Calculated properties

With r²SCAN ΔSCF, we obtain for an O atom (neighbours Zn at 1.94 Å (which has 4 O), Zn at 1.96 Å (4 O), In at 2.00 Å (4 O); 3.72 Å from the defect) at an O vacancy (charge 0; the missing O was bonded to 1 In, 1 Ga and 1 Zn; nearest metals Zn at 1.7 Å, In at 1.7 Å, Ga at 2.8 Å, In at 3.1 Å and Ga at 3.3 Å) in low-density amorphous structure of InGaZnO4 at 5.24 grams per cubic centimetre (remark: not checked against measurements; a learned potential made the glass) a ΔE_B(O 1s) with respect to the pristine-film O average of -0.70 eV.